First-principles data

| formula | space group | theory | volume [Å³/atom] |
|---|---|---|---|
| triclinic Ag13Zn2 | P-1 | DFT-r2SCAN | 17.2 |
| Na2ZnH2Te | Imm2 | r2SCAN+rVV10 | 19.3 |
| orthorhombic Rb3VOSe3 | Pnma | r2SCAN+rVV10 | 30.2 |
| TiSn2O4 | P42/mbc | r2SCAN+U | 15.4 |
| Cu16Ta3Nb12WO48 | C2 | DFT-r2SCAN | 13.8 |
| monoclinic BiScSnO6 | P2/c | r2SCAN+rVV10 | 12.3 |
| triclinic CuGe6Te7 | P-1 | r2SCAN+rVV10 | 28.5 |
| orthorhombic RbCuAu4 | Cmmm | DFT-r2SCAN | 20.9 |
| tetragonal Zr25Pd3Ge12 | I4/mcm | DFT-r2SCAN | 19.8 |
| tetragonal Ag3Ga4Se8 | P-4 | r2SCAN+rVV10 | 24.8 |
| triclinic KGd11BiCu3O24 | P1 | DFT-HSE06 | 13.9 |
| tetragonal Ni6AuGe | P4/mmm | DFT-r2SCAN | 11.7 |